First-principles data

Calculations on the reaction [C2H5S]* + Hf(NMe2)4 → NMe2* + [C2H5S]Hf(NMe2)3 (Hf(NMe2)4 = tetrakis(dimethylamido)hafnium) at a full inhibitor layer of ethanethiol (bound by EtSH → C2H5S* + ½ H2; 6.1 per nm²) on clean Cu(111) surface (1.48 nm² surface unit cell, gas-phase pressure of 10 Pa) with transition-state theory on r2SCAN+rVV10 (remark: not checked against measurements; a higher saddle may lie on the way; a surface atom is drawn up, over an unknown barrier; an inhibitor lifts off the surface, over an unknown barrier; from a constrained structure, not a true saddle; includes a rearrangement of the surface; the top may be a constrained point on the way into the layer; with estimated vibrations) yield an Arrhenius activation energy referenced to the adsorbed state at 250 °C of 3.05 eV, a log10 A (s⁻¹), reaction from the adsorbed state, 250 °C of 9.9, a log10(k/s⁻¹) from the adsorbed state at 250 °C of -19.5, a base-10 logarithm of the reverse rate coefficient in s⁻¹ at 250 °C of 5.0 and a decadic logarithm of the reaction probability per incident molecule at 250 °C of -34.8.
Calculations on the reaction O-[C3H9Si]* + HfCl4 → O-HfCl3* + [C3H9Si]Cl at a full inhibitor layer of (dimethylamino)trimethylsilane (bound by SiMe3(NMe2) + H* → SiC3H9* + C2H7N; 3.0 per nm²) on monoclinic ZrO2(-111), hydroxylated (4.5 bridging OH per nm²) (1.33 nm² surface unit cell, gas-phase pressure of 10 Pa) with transition-state theory on r2SCAN+rVV10 (remark: not checked against measurements; from a constrained structure, not a true saddle; the top may be a constrained point on the way into the layer; with estimated vibrations) yield an Arrhenius activation energy referenced to the adsorbed state at 250 °C of 0.86 eV, a log10 A (s⁻¹), reaction from the adsorbed state, 250 °C of 12.7, a log10(k/s⁻¹) from the adsorbed state at 250 °C of 4.4, a base-10 logarithm of the reverse rate coefficient in s⁻¹ at 250 °C of 2.3 and a decadic logarithm of the reaction probability per incident molecule at 250 °C of -9.8.
Calculations on the reaction Ru(tmm)(CO)3 → Ru(tmm)(CO)2* + CO (Ru(tmm)(CO)3 = tricarbonyl(trimethylenemethane)ruthenium) at a full inhibitor layer of 3-hexyne (bound by hexyne + H* → C6H11*; 2.8 per nm²) on native copper oxide modeled as Cu2O(100) with 5.6 bridging OH nm⁻² (1.43 nm² surface unit cell, gas-phase pressure of 10 Pa) with transition-state theory on r2SCAN+rVV10 (remark: not checked against measurements; a higher saddle may lie on the way; an unconfirmed saddle; with estimated vibrations) yield an Arrhenius activation energy referenced to the adsorbed state at 250 °C of 2.63 eV, a log10 A (s⁻¹), reaction from the adsorbed state, 250 °C of 12.4, a log10(k/s⁻¹) from the adsorbed state at 250 °C of -12.9, a base-10 logarithm of the reverse rate coefficient in s⁻¹ at 250 °C of 10.9 and a decadic logarithm of the reaction probability per incident molecule at 250 °C of -26.5.
Calculations on the reaction O-H* + AlMe2(OiPr) → O-AlMe(OiPr)* + CH4 (AlMe2(OiPr) = isopropoxodimethylaluminium) at a full inhibitor layer of bis(dimethylamino)dimethylsilane (bound by SiMe2(NMe2)2 + H* → SiC4H12N* + C2H7N; 1.8 per nm²) on amorphous Al2O3 surface with an OH density of 7.2 nm⁻² (1.11 nm² surface unit cell, gas-phase pressure of 10 Pa) with transition-state theory on rev-vdW-DF2//r2SCAN+rVV10 (remark: not checked against measurements; one patch of a glass that a learned potential made; the slab has a lower form; with estimated vibrations) yield an Arrhenius activation energy referenced to the adsorbed state at 250 °C of 0.96 eV, a log10(k/s⁻¹) from the adsorbed state at 250 °C of 3.8, a base-10 logarithm of the reverse rate coefficient in s⁻¹ at 250 °C of -4.4 and a decadic logarithm of the reaction probability per incident molecule at 250 °C of -1.7.
Calculations on the reaction O-H* + HfI4 → O-HfI3* + HI at a full inhibitor layer of trimethoxy(propyl)silane (bound by Si(nPr)(OMe)3 + H* → SiC5H13O2* + CH4O; 2.8 per nm²), less one molecule per cell, on amorphous SiO2 surface with an OH density of 4.1 nm⁻² (1.45 nm² surface unit cell, gas-phase pressure of 10 Pa) with transition-state theory on ωB97M-V//r2SCAN+rVV10 (remark: not checked against measurements; one patch of a glass that a learned potential made; the slab has a lower form; with estimated vibrations) yield an Arrhenius activation energy referenced to the adsorbed state at 250 °C of 0.74 eV, a log10(k/s⁻¹) from the adsorbed state at 250 °C of 6.0, a base-10 logarithm of the reverse rate coefficient in s⁻¹ at 250 °C of 8.1 and a decadic logarithm of the reaction probability per incident molecule at 250 °C of 0.0.
Calculations on the reaction N-H* + Ru(tmm)(CO)3 → N-Ru(CO)3(tmm·H)* (Ru(tmm)(CO)3 = tricarbonyl(trimethylenemethane)ruthenium) at a full inhibitor layer of butylamine (bound by BuNH2 → C4H11N*; 1.7 per nm²) on amorphous Si3N4 with 4.3 NH2 and 4.3 NH per nm² (1.16 nm² cell, gas at 10 Pa) with transition-state theory on ωB97M-V//r2SCAN+rVV10 (remark: not checked against measurements; a higher saddle may lie on the way; an unconfirmed saddle; its edge-sharing tetrahedra may be unusually reactive; one patch of a glass that a learned potential made; the slab has a lower form; with estimated vibrations) yield an Arrhenius activation energy referenced to the adsorbed state at 250 °C of 1.53 eV, a log10(k/s⁻¹) from the adsorbed state at 250 °C of -2.4 and a log10(forward TOF / s⁻¹) at 250 °C, without the back reaction of -8.6.
With transition-state theory on ωB97M-V//r2SCAN+rVV10, we obtain for the reaction O-H* + Ru(tmm)(CO)3 → O-Ru(CO)3(tmm·H)* (Ru(tmm)(CO)3 = tricarbonyl(trimethylenemethane)ruthenium) at a full inhibitor layer of acetylacetone (enol) (bound by Hacac + OH* → C5H7O2* + H2O; 3.1 per nm²) on amorphous Ta2O5 with 4.7 OH per nm² (1.27 nm² cell, gas at 10 Pa) (remark: not checked against measurements; one patch of a glass that a learned potential made; the slab has a lower form; with estimated vibrations) an Arrhenius activation energy referenced to the adsorbed state at 250 °C of 1.85 eV, a log10(k/s⁻¹) from the adsorbed state at 250 °C of -4.9, a base-10 logarithm of the reverse rate coefficient in s⁻¹ at 250 °C of 2.5 and a log10(forward TOF / s⁻¹) at 250 °C, without the back reaction of -11.9.
With transition-state theory on r2SCAN+rVV10, we obtain for the reaction Ru(dmbd)(CO)3 → Ru(CO)3* + dmbd* (Ru(dmbd)(CO)3 = tricarbonyl(2,3-dimethylbutadiene)ruthenium) at a full inhibitor layer of trimethoxy(propyl)silane (bound by Si(nPr)(OMe)3 → SiC5H13O2* + CH3O*; 1.7 per nm²), less one molecule per cell, on bare TiN(100) surface (1.78 nm² surface unit cell, gas-phase pressure of 10 Pa) (remark: not checked against measurements; an unconfirmed saddle; with estimated vibrations) an Arrhenius activation energy referenced to the adsorbed state at 250 °C of 1.25 eV, a log10 A (s⁻¹), reaction from the adsorbed state, 250 °C of 13.1, a log10(k/s⁻¹) from the adsorbed state at 250 °C of 1.1 and a decadic logarithm of the reaction probability per incident molecule at 250 °C of -2.7.